1. gas-phase ion-pair formation e⁻ + AlMeCl2 → AlCl2⁻ + CH3⁺ + e⁻: r2SCAN-D4//ωB97X-D3(BJ) (remark: not checked against measurements) thermodynamic threshold (T = 0 K) 11.35 eV
2. the gas-phase ion-pair formation e⁻ + SnMe(SiH3) → SnMe⁺ + SiH3⁻ + e⁻: B2GP-PLYP-D3(BJ)//ωB97X-D3(BJ) (remark: not checked against measurements) thermodynamic threshold (T = 0 K) 7.68 eV
3. gas-phase ion-pair formation e⁻ + Si(O)HMe → Si(O)H⁺ (rearranged) + CH3⁻ + e⁻: r2SCAN-D4//ωB97X-D3(BJ) (remark: not checked against measurements) thermodynamic threshold (T = 0 K) 10.07 eV
4. gas-phase dissociative ionization e⁻ + TeMe2 → TeMe + CH3⁺ + 2 e⁻: r2SCAN-D4//ωB97X-D3(BJ) (remark: not checked against measurements) thermodynamic threshold (T = 0 K) 12.17 eV
5. Mg(NH₂)⁺ + I + 2e⁻ channel in electron ionization of gaseous MgI(NH₂): B2GP-PLYP-D3(BJ)//ωB97X-D3(BJ) (remark: not checked against measurements) thermodynamic threshold (T = 0 K) 10.61 eV
6. dissociation of an isolated LaH₂(OH) molecule into LaH(OH) and H⁻ upon capture of a free electron: CCSD(T)//ωB97X-D3(BJ) (remark: not checked against measurements) thermodynamic threshold (T = 0 K) 2.13 eV
7. NH₃⁺ + Fe(CO)₃ + 2e⁻ fragmentation channel of gas-phase Fe(CO)₃(NH₃) under electron impact: B2GP-PLYP-D3(BJ)//ωB97X-D3(BJ) (remark: not checked against measurements; spin-contaminated) thermodynamic threshold (T = 0 K) 10.90 eV
8. the gas-phase dissociative ionization e⁻ + EtCp → C5H4⁺ (SMILES [C]1C=CC=C1) + C2H5 + 2 e⁻, parent molecule: ethylcyclopentadienyl radical: CCSD(T)//ωB97X-D3(BJ) (remark: not checked against measurements) thermodynamic threshold (T = 0 K) 13.05 eV
9. the gas-phase ion-pair formation e⁻ + RuF2Cl → RuFCl⁺ + F⁻ + e⁻: r2SCAN-D4//ωB97X-D3(BJ) (remark: not checked against measurements) thermodynamic threshold (T = 0 K) 10.21 eV
10. dissociation of an isolated YBr₂(NH₂) molecule into YBr(NH₂) and Br⁻ upon capture of a free electron: r2SCAN-D4//ωB97X-D3(BJ) (remark: not checked against measurements) thermodynamic threshold (T = 0 K) 1.48 eV
11. the gas-phase ion-pair formation e⁻ + AcOMe → CH3CO⁺ + OCH3⁻ + e⁻, parent molecule: methyl acetate: CCSD(T)//ωB97X-D3(BJ) (remark: not checked against measurements) thermodynamic threshold (T = 0 K) 9.66 eV
12. gas-phase ion-pair formation e⁻ + c-C3F6O → C3F5O⁺ (SMILES FC(F)(F)[C]1OC1(F)F) (rearranged) + F⁻ + e⁻, parent molecule: hexafluoropropylene oxide: B2GP-PLYP-D3(BJ)//ωB97X-D3(BJ) (remark: not checked against measurements) thermodynamic threshold (T = 0 K) 9.94 eV
13. gas-phase dissociative electron attachment e⁻ + Sc(OMe)3 → Sc(OMe)2 + OCH3⁻: PBE0-D3(BJ)//ωB97X-D3(BJ) (remark: not checked against measurements) thermodynamic threshold (T = 0 K) 3.28 eV
14. the gas-phase dissociative ionization e⁻ + YH2(NH2) → YH(NH2) + H⁺ + 2 e⁻: CCSD(T)//ωB97X-D3(BJ) (remark: not checked against measurements) thermodynamic threshold (T = 0 K) 16.68 eV
15. VH₂ + O⁺ + 2e⁻ channel in the electron ionization of gas-phase V(O)H₂: PBE0-D3(BJ)//ωB97X-D3(BJ) (remark: not checked against measurements) thermodynamic threshold (T = 0 K) 19.85 eV
16. gas-phase ion-pair formation e⁻ + GaCl2(NEtMe) → GaCl2⁻ + NEtMe⁺ (rearranged) + e⁻: B2GP-PLYP-D3(BJ)//ωB97X-D3(BJ) (remark: not checked against measurements) thermodynamic threshold (T = 0 K) 5.37 eV
17. electron-impact fragmentation of YOBr gas into the cation YO⁺ and the atomic anion Br⁻: B2GP-PLYP-D3(BJ)//ωB97X-D3(BJ) (remark: not checked against measurements) thermodynamic threshold (T = 0 K) 7.01 eV
18. gas-phase dissociative ionization e⁻ + InMe(NMe3) → InMe + NMe3⁺ + 2 e⁻: ωB97M-V//ωB97X-D3(BJ) (remark: not checked against measurements) thermodynamic threshold (T = 0 K) 8.19 eV
19. gas-phase dissociative ionization e⁻ + InMe(nBu) → InMe + nBu⁺ (rearranged) + 2 e⁻: B2GP-PLYP-D3(BJ)//ωB97X-D3(BJ) (remark: not checked against measurements) thermodynamic threshold (T = 0 K) 7.91 eV
20. gas-phase dissociative ionization e⁻ + LaCl2(OMe) → LaCl(OMe)⁺ + Cl + 2 e⁻: PBE0-D3(BJ)//ωB97X-D3(BJ) (remark: not checked against measurements) thermodynamic threshold (T = 0 K) 10.56 eV
21. F⁻ formation from gaseous C₃F₆ by electron-induced ion-pair dissociation, leaving a rearranged CF₃CCF₂⁺ fragment, parent molecule: hexafluoropropene: ωB97M-V//ωB97X-D3(BJ) (remark: not checked against measurements) thermodynamic threshold (T = 0 K) 9.45 eV
22. gas-phase ion-pair formation e⁻ + SiH(OEt)2 → Si(OEt)2⁺ + H⁻ + e⁻: ωB97M-V//ωB97X-D3(BJ) (remark: not checked against measurements) thermodynamic threshold (T = 0 K) 9.17 eV
23. LaCl₂⁻ + SiH₃ channel of dissociative attachment to La(SiH₃)Cl₂ in the gas phase: r2SCAN-D4//ωB97X-D3(BJ) (remark: not checked against measurements) thermodynamic threshold (T = 0 K) 1.00 eV
24. gas-phase dissociative ionization e⁻ + Ru(CO)(CNMe) → Ru(CNMe)⁺ + CO + 2 e⁻, CNMe: methyl isocyanide: PBE0-D3(BJ)//ωB97X-D3(BJ) (remark: not checked against measurements; a ground state's spin is unsure) thermodynamic threshold (T = 0 K) 8.33 eV